Computed values

r2SCAN+rVV10 gives Mo(CO)₆ adsorption on fluorinated bixbyite Y₂O₃(111), bridging F coverage 3.1 nm⁻² (non-dissociative adsorption, θ = 0.52 nm⁻²) (remark: a bond of the surface opens) a shortest adsorbate–surface C–Y distance of 3.02 angstrom, a shortest adsorbate–surface O–Y distance of 2.33 angstrom, a shortest adsorbate–surface C–O distance of 1.26 angstrom, a largest change in d(C–O) from the free to the adsorbed molecule of 0.216 angstrom and a largest change in d(Mo–C) from the free to the adsorbed molecule of 0.202 angstrom.